First-principles data

Ta₂W₄Mo (space group R3̄m) by r²SCAN → volume 16.4 Å³ per atom
FrAgF₅ (space group C2/m), ε_biax = -1% in the (010) plane by r²SCAN → longest distance from F to its first shell of neighbours 2.115 Å, strain normal to the (010) plane 0.305 %
YScLu₄Ta₂O₁₄ (space group C2/m) by HSE06 → calculated band gap 4.88 eV
Lu₂PdAg (space group P4/mmm), +1.5% uniaxial deformation along [110], cell otherwise fixed by PBEsol → energy relative to the unstrained cell 2.089 meV/atom, uniaxial stress, positive in tension 2.196 GPa
NiAgIn₄ (space group P4/mmm) by PBEsol → resistivity at 300 K 7.1 μΩ cm
PtPd (space group P6̄m2) by PET-OMAD-S (machine-learned potential) → elastic constant C44 29.41 GPa, Poisson's ratio (Hill average) 0.404, longitudinal speed of sound in a polycrystal 4.215 km/s, transverse speed of sound in a polycrystal 1.694 km/s, elastic Debye temperature 232.7 K
MgAg₂ZrSe₄ (space group I4̄2m) by MACE-MPA-0 (machine-learned potential) → formation energy -0.74 eV per atom
YPd₂As₂ (space group P3̄m1) by optB88-vdW → density of states within about 0.2 eV of the Fermi level 0.638 states/eV per atom
Ni2CuAl (space group I4/mmm) by WC → volume 11.2 Å³ per atom
HfNb₂Au (space group P4/mmm) by PBEsol → lowest optical phonon at the zone centre (negative if imaginary) 68.68 cm⁻¹
BaSe₂S (space group P4̄2₁m), -3% uniaxial deformation along [100], cell otherwise fixed by rSCAN → energy relative to the unstrained cell 4.531 meV/atom, uniaxial stress, positive in tension -1.750 GPa
ZrNb (space group P4/nmm) by HSE03 → volume 20.5 Å³ per atom
MgLa₂Y (space group P4/mmm) by PBEsol → density of states within about 0.2 eV of the Fermi level 1.203 states/eV per atom, mean Fermi velocity 2.912 10⁵ m/s
ordered Rb₀.₅K₀.₅Br (space group Fm3̄m) by r²SCAN → static dielectric constant 7.7
NbPtSi (space group P6₃mc) by PBEsol → formation energy -0.68 eV per atom
AuAlTe2 (space group I-42d) by HSE06 → lowest optical phonon at the zone centre (negative if imaginary) 24.10 cm⁻¹